Computed values

Task: estimate the r2SCAN result for Dy5BS4 (I4/m) (remark: 4f moments left out).
Answer: magnetization M 0.0 μB/atom

Task: estimate the r2SCAN+U result for Ba2Ti3O8 (C2/c).
Answer: ρ 4.63 g/cm3 and energy above the convex hull of competing phases 62 meV per atom
When Ba2Ti3O8 (phase not stated) is measured, the density is 5.91 g/cm³.